Computed values

When gaseous SiF2(NMe2)⁻ (singlet, anion of: (dimethylamido)difluorosilicon) is calculated with ωB97X-D3(BJ), the center–ligand internuclear distance R(Si–F) is 1.695 Å, the Si-N internuclear distance is 1.794 Å, the F–Si–F angle is 94 degrees, the narrowest F–Si–N angle is 97 degrees and the maximum F-Si-N angle is 100 degrees. We ran harmonic transition-state theory on RPBE//rev-vdW-DF2 on the reaction NH3* + F* → NH2* + HF* on Ir(111) (remark: a lower minimum lies just before the saddle) and found that its log10 of the forward rate constant in site⁻¹ s⁻¹ at 200 °C and unit coverages is 6.1, its log10 of the forward rate constant in site⁻¹ s⁻¹ at 300 °C and unit coverages is 7.3 and its log10 of the forward rate constant in site⁻¹ s⁻¹ at 400 °C and unit coverages is 8.2. When the reaction CH3OH* → CH3* + OH* on Ru(0001) precovered with 1.3 (EtCp) per nm² (1.59 nm² cell) is calculated with optB88-vdW//rev-vdW-DF2 (remark: the same calculation in rev-vdW-DF2 missed its lab check on clean surfaces' barriers; only an estimate, as no saddle converged; the clean surface's cell may differ in width), the ΔΔE_TS (covered − clean, each vs. gas phase) is -0.17 eV. When MoH(NH2)Cp2 adsorbed on Mo/N-terminated β-Mo2N(001) is calculated with rev-vdW-DF2 (remark: some starts fell apart, so it may be short-lived), the Bader net charge Q_ads is -1.15 e, the adsorbate-induced work function change, one adsorbate per 1.62 nm² is -0.64 eV and the ω_max of the adsorbate (harmonic) is 3429 cm-1.